First-principles data

Formula & Symmetry & Case & Theory & Result \\
\hline
tetragonal AuPdSrSi$_{2}$ & I$\bar{4}$m2 & uniaxial [110] strain of -1.2% & GGA-PBEsol & density of states N(E) averaged over approximately E$_{F}$ ± 0.2 eV 0.452 states/eV per atom; energy relative to the unstrained structure 0.732 meV atom⁻¹; uniaxial normal stress (compression negative) -1.012 GPa \\
tetragonal RuYLa$_{2}$Ca & P4/mmm & - & HISS+SOC & density of states N(E) averaged over approximately E$_{F}$ ± 0.2 eV 0.804 states/eV per atom \\